Calculations on Cd$_{3}$Zn$_{3}$Ru in C2/m with r2SCAN+SOC (remark: doubtful: it includes the strain energy of another functional's geometry) yield a ΔH$_{mix}$ relative to RuZn$_{6}$ (Fm$\bar{3}$m) and RuCd$_{6}$ (Fm$\bar{3}$m) of 74.97 meV per atom.